Simulation summary

## TiW2Au (P4/nmm), no spin
DFT-r2SCAN results
D_calc: 15.52 g/cc
cohesion energy: 6.19 eV/atom
Fermi-level density of states: 0.881 per eV per atom

## 3R-niobium disulphide
r2SCAN+D4 results
shear modulus of elasticity: 29 GPa
Young's modulus of elasticity: 72 GPa

## LiMg2AsI2 (P-3m1, trigonal), (0001) slab
r2SCAN+rVV10 results
E_surf: 0.32 J m-2

## TaNbO4 (C2/m)
DFT-r2SCAN results
calculated bandgap: 0.28 eV

## WSiP3 (R3m, rhombohedral)
DFT-r2SCAN results
magnetic moment per atom: 0.00 μ_B/atom

## PaTc3B2 (P6/mmm, hexagonal)
DFT-r2SCAN results
shear modulus of elasticity: 35 GPa
Young's modulus of elasticity: 100 GPa

## Mo2O3 (molybdenum sesquioxide) (R-3c, rhombohedral)
r2SCANh results
calculated bandgap: 0.19 eV

## Mn2Co3Ga (Cmmm, orthorhombic)
DFT-r2SCAN results
shear modulus of elasticity: 100 GPa
Young's modulus of elasticity: 249 GPa